Calculated properties

According to r²SCAN+rVV10, VS₄At (P1̄) has a volume of 26.1 Å³/atom.
According to r²SCAN, Al₂S₃ (R3̄c) has an elastic constant (C11) of 193 GPa, an elastic constant (C12) of 72.0 GPa, an elastic constant (C13) of 56.6 GPa, an elastic constant (C33) of 198 GPa, an elastic constant (C44) of 53.2 GPa and an elastic constant (C14) of -0.8 GPa.
At the r²SCAN level, CeVO₄F (C2/m) shows an electron density of states mass of 36 m_e, an effective density of conduction states at 300 K of 5.5e+21 per cm³, a distance to the next conduction band of 0.00 eV, a hole mass of 3.5 m_e, a hole density of states mass of 4.6 m_e and an effective density of valence states at 300 K of 2.5e+20 per cm³.
According to r²SCAN, FePd₂Pt₅ (I4/mmm) has a mean Bader basin volume (Fe) of 9.3 Å³, a mean Bader basin volume (Pd) of 14.3 Å³ and a mean Bader basin volume (Pt) of 16.3 Å³.
At the r²SCAN level, V₁₂Ga₃As (Pmmm) shows a nearest neighbours (V–V) of 2.31 Å, a nearest neighbours (V–As) of 2.63 Å and a nearest neighbours (V–Ga) of 2.65 Å.
According to r²SCAN, TaNbMoMn (F4̄3m) has a unscreened plasma energy of free electrons of 5.68 eV, a lowest plasmon of 11.04 eV, a sunlight absorbed by an opaque piece of 39 %, a daylight through a 10 nm film of 14 % and a mean interband ε2 from 800 to 2500 nm of 39.
According to r²SCAN, Ti2RhIr (Cmmm) has an interband ε2 (3 eV) of 23 and an interband ε2 (5 eV) of 13.
At the r²SCAN+rVV10 level, Tl₃Bi₂CrTe₆ (C2/m) shows a states at the Fermi level per eV per atom of its element (Te 5p) of 0.017.